DFT results

Task: estimate the HSE06 on r2SCAN+rVV10 geometries result for layered hexagonal (held flat) GaN with La on 8.33% of the cation sites (clamped to the wurtzite phase's (0001) plane at +2% biaxial strain, one quasi-random Ga44La4N48 cell) (remark: not checked against measurements).
Answer: VBM relative to the wurtzite film's VBM (anion-aligned) 0.18 eV and conduction band minimum relative to that of the wurtzite film, aligned at the anions 0.17 eV

Q: What does HSE06 on r2SCAN+rVV10 geometries give for layered hexagonal AlN doped with 8.33 cat% Lu, held flat (εxx = εyy = 0% referred to the wurtzite phase's (0001) plane, one SQS realization, Al44Lu4N48) (remark: not checked against measurements)?
A: The VBM relative to the wurtzite film's VBM (anion-aligned) is 1.43 eV and the conduction band minimum relative to that of the wurtzite film, aligned at the anions is 0.29 eV.

Task: estimate the HSE06 on r2SCAN+rVV10 geometries result for layered hexagonal (held flat) Al0.67Sc0.33N with B on 16.7% of the cation sites (clamped to the wurtzite phase's (0001) plane at -2% biaxial strain, one quasi-random Al24Sc16B8N48 cell) (remark: not checked against measurements).
Answer: VBM relative to the wurtzite film's VBM (anion-aligned) 0.29 eV and conduction band minimum relative to that of the wurtzite film, aligned at the anions -0.04 eV

Task: estimate the HSE06 on r2SCAN+rVV10 geometries result for layered hexagonal AlN doped with 16.7 cat% Y, held flat (εxx = εyy = +3% referred to the wurtzite phase's (0001) plane, one SQS realization, Al40Y8N48) (remark: not checked against measurements).
Answer: VBM relative to the wurtzite film's VBM (anion-aligned) 1.06 eV and conduction band minimum relative to that of the wurtzite film, aligned at the anions -0.03 eV

Task: estimate the HSE06 on r2SCAN+rVV10 geometries result for layered hexagonal (held flat) AlN with B on 16.7% of the cation sites (clamped to the wurtzite phase's (0001) plane at +1% biaxial strain, one quasi-random Al40B8N48 cell) (remark: not checked against measurements).
Answer: VBM relative to the wurtzite film's VBM (anion-aligned) 0.99 eV and conduction band minimum relative to that of the wurtzite film, aligned at the anions -0.22 eV

Task: estimate the HSE06 on r2SCAN+rVV10 geometries result for layered hexagonal AlN doped with 41.7 cat% Sc, held flat (εxx = εyy = -1% referred to the wurtzite phase's (0001) plane, one SQS realization, Al28Sc20N48) (remark: not checked against measurements).
Answer: VBM relative to the wurtzite film's VBM (anion-aligned) 1.52 eV and conduction band minimum relative to that of the wurtzite film, aligned at the anions -0.86 eV

Task: estimate the HSE06 on r2SCAN+rVV10 geometries result for layered hexagonal AlN doped with 8.33 cat% B, held flat (εxx = εyy = -2% referred to the wurtzite phase's (0001) plane, one SQS realization, Al44B4N48) (remark: not checked against measurements).
Answer: VBM relative to the wurtzite film's VBM (anion-aligned) 0.86 eV and conduction band minimum relative to that of the wurtzite film, aligned at the anions 0.00 eV

Q: What does HSE06 on r2SCAN+rVV10 geometries give for layered hexagonal AlN doped with 8.33 cat% Sc, held flat (εxx = εyy = -2% referred to the wurtzite phase's (0001) plane, one SQS realization, Al44Sc4N48) (remark: not checked against measurements)?
A: The VBM relative to the wurtzite film's VBM (anion-aligned) is 1.76 eV and the conduction band minimum relative to that of the wurtzite film, aligned at the anions is -0.17 eV.

Task: estimate the HSE06 on r2SCAN+rVV10 geometries result for layered hexagonal GaN doped with 41.7 cat% Sc, held flat (εxx = εyy = -3% referred to the wurtzite phase's (0001) plane, one SQS realization, Ga28Sc20N48) (remark: not checked against measurements).
Answer: VBM relative to the wurtzite film's VBM (anion-aligned) 0.63 eV and conduction band minimum relative to that of the wurtzite film, aligned at the anions 0.00 eV

Task: estimate the HSE06 on r2SCAN+rVV10 geometries result for layered hexagonal AlN doped with 8.33 cat% Gd, held flat (εxx = εyy = -1% referred to the wurtzite phase's (0001) plane, one SQS realization, Al44Gd4N48) (remark: not checked against measurements; 4f levels left out).
Answer: VBM relative to the wurtzite film's VBM (anion-aligned) 1.10 eV and conduction band minimum relative to that of the wurtzite film, aligned at the anions -0.13 eV

Task: estimate the HSE06 on r2SCAN+rVV10 geometries result for layered hexagonal (held flat) ZnO with Mg on 50% of the cation sites (clamped to the wurtzite phase's (0001) plane at +2% biaxial strain, one quasi-random Zn24Mg24O48 cell) (remark: not checked against measurements).
Answer: VBM relative to the wurtzite film's VBM (anion-aligned) 0.28 eV and conduction band minimum relative to that of the wurtzite film, aligned at the anions 0.52 eV

Task: estimate the HSE06 on r2SCAN+rVV10 geometries result for layered hexagonal Al0.75Sc0.25N doped with 8.33 cat% B, held flat (εxx = εyy = +3% referred to the wurtzite phase's (0001) plane, one SQS realization, Al32Sc12B4N48) (remark: not checked against measurements).
Answer: VBM relative to the wurtzite film's VBM (anion-aligned) 0.33 eV and conduction band minimum relative to that of the wurtzite film, aligned at the anions 0.02 eV

Q: What does HSE06 on r2SCAN+rVV10 geometries give for layered hexagonal (held flat) Al0.67Sc0.33N with Y on 8.33% of the cation sites (clamped to the wurtzite phase's (0001) plane at +2% biaxial strain, one quasi-random Al28Sc16Y4N48 cell) (remark: not checked against measurements)?
A: The VBM relative to the wurtzite film's VBM (anion-aligned) is 0.98 eV and the conduction band minimum relative to that of the wurtzite film, aligned at the anions is -0.72 eV.